Computed values

In2ZnZr3 [P4/mmm, No. 123], neutral interstitial O atom, 24-atom supercell | HSE12s | density of states within about 0.4 eV of the Fermi level 0.522 states/eV per atom
Pt6IrFe [I4/mmm, No. 139] | r2SCAN meta-GGA | volume 14.8 Å³ per atom
RuRh3Al4 [Pmmm], neutral Ru-on-Rh antisite (site 1 of 2), 32-atom cell, from the pure elements | MS0 (remark: doubtful: it includes the strain energy of another functional's geometry) | formation energy 0.77 eV
Bi2NiTi4 [I4/mcm, No. 140], (100) surface, 10.5 Å thick layer | HSE06 hybrid DFT (remark: doubtful: it includes the strain energy of another functional's geometry) | surface energy 1.35 J/m²
LiCl2 [P-1, No. 2], Mg dopant on a Li site, sublattice concentration 1/8 | SOGGA | net spin moment of the cell 0.997 μB | largest spin moment on one atom 0.369 μB
Cu2PdSe4 [Imma, No. 74], neutral Pd vacancy defect, supercell size: 28 atoms, reference: pure elements | DFT (PBEsol) | formation energy 2.07 eV
Heusler SnPd2Ti, Pt dopant on a Pd site, sublattice concentration 1/16 | TM (remark: doubtful: it includes the strain energy of another functional's geometry) | substitution energy -0.07 eV
WTiZr3Si3 [P-6c2, No. 188], Hf dopant on a Zr site, sublattice concentration 1/12 | PET-MAD-S 1.6 (machine-learned potential) | substitution energy 0.07 eV
PtFeHf4 [P4/mcc, No. 124], Os dopant on a Fe site, sublattice concentration 1/4 | TM (remark: doubtful: it includes the strain energy of another functional's geometry) | substitution energy -0.44 eV
PtLa6Se5 [C2/m, No. 12], neutral interstitial O atom, supercell size: 36 atoms, reference: pure elements | HSE06 hybrid DFT (remark: doubtful: it includes the strain energy of another functional's geometry) | formation energy -4.07 eV
ThSi2-type YSi2 [I4_1/amd, No. 141], Ag dopant on an Y site, Ag doping level: 10% | HSE06 hybrid DFT | density of states within about 0.4 eV of the Fermi level 0.350 states/eV per atom
ordered Mg0.5Cd0.5S [Pmc2_1, No. 26], neutral Cd self-interstitial, 32-atom supercell | HSE06 hybrid DFT | largest shift of a host atom 1.091 Å
MnSrTeO6 [P312, No. 149], neutral O self-interstitial, 27-atom supercell | PBEsol+DMFT | largest lasting moment of a d shell in the paramagnet 2.970 μB | largest instantaneous moment of a d shell 3.171 μB
Ti2GeN [R-3m, No. 166], (11-20) surface, 9.0 Å thick layer | r2SCAN meta-GGA | density of states within about 0.2 eV of the Fermi level 0.669 states/eV per atom
Sc4AsS4 [I4/m, No. 87], Ge dopant on an As site, sublattice concentration 1/4 | PET-MAD-S 1.6 (machine-learned potential) | substitution energy 1.75 eV
Ni2CuFe3Pd [P1, No. 1] | BEEF-vdW | density of states within about 0.4 eV of the Fermi level 0.848 states/eV per atom | spin polarisation near the Fermi level -63.37 % | largest spin moment on one atom 2.759 μB
Ga3N2As [P6_3mc, No. 186], neutral Ga vacancy defect (next to 3 N), 48-atom supercell | HSE06 hybrid DFT | computed gap between filled and empty levels 0.000 eV
Al8Mo2Ti [Cm, No. 8] | r2SCAN meta-GGA | lattice constant a 9.241 Å | lattice constant b 3.710 Å | lattice constant c 9.934 Å
NiV [P4/nmm, No. 129], neutral Ni vacancy defect, in the nickel-rich limit, using a cell of 32 atoms | r2SCAN+rVV10 | formation energy 1.92 eV
Al8PtCu3Ti4 [I4/mmm, No. 139] | DFT (PBEsol) (remark: doubtful: the average over energy may be far from the value at the Fermi level itself, and can even change the other way) | density of states within about 0.4 eV of the Fermi level 0.482 states/eV per atom
wurtz-kesterite ZnAg2SiS4, As dopant on a S site (site 2 of 4), sublattice concentration 1/16 | HSE06 hybrid DFT | computed widest gap near the Fermi level 1.463 eV | computed gap between filled and empty levels 1.088 eV | net spin moment of the cell 1 μB | largest spin moment on one atom 0.295 μB; vs expt.: undoped ZnAg2SiS4 (Pc): optical gap 3.28 eV
B4NP2As [Cm, No. 8], Zn dopant on a B site (next to 3 As and 1 P), sublattice concentration 1/16 | HSE06 hybrid DFT (remark: doubtful: it includes the strain energy of another functional's geometry) | substitution energy 2.69 eV
Bi2Se3 [P2_1/m, No. 11], (100) surface, 21.7 Å thick layer | HSEsol | computed band gap 1.51 eV; vs expt.: bulk Bi2Se3 (tetradymite, R-3m): band gap 0.27 eV (298 K)
AlIr2NbCa [F222, No. 22] | r2SCAN meta-GGA | volume 19.3 Å³ per atom